At the GW (G₀W₀@r2SCAN) level, Ca2SiB2O7 [P-421m] (start: r²SCAN) shows a calculated band-gap energy of 9.08 eV.
According to r2SCAN, against HSE06's band edges, Cu at an interstitial site (Cu_i) in Al2Si2O7 [C2/c] has a donor level below the CBM of 1.88 eV, an acceptor CTL w.r.t. VBM of 5.31 eV and a depth of the deepest CTL from the closest band edge of 1.88 eV.
According to r2SCAN+rVV10, without spin-orbit coupling, over all directions, Li3BN2 [P42/mnm] has an electron effective mass of 0.75 mₑ.
According to r2SCAN+rVV10, LiBiS2 [R-3m] has an incompressibility of 49 GPa.